With DFT-HSE06, we obtain for Ti3Co2Cu3 (P-62m) a formation energy of -0.1 eV/atom. Calculations on AsBa₂ (Fm3̄m, #225) with r²SCAN-L yield a formation energy of -1.0 eV/atom. Calculations on Ag₃AlGa₂Li₃Sc₃ (Imm2, #44) with DFT-HSE06 yield a formation energy of -0.4 eV/atom. With DFT-PBEsol, we obtain for Al₂GaInZn (I4mm, #107) a formation energy of 0.1 eV/atom.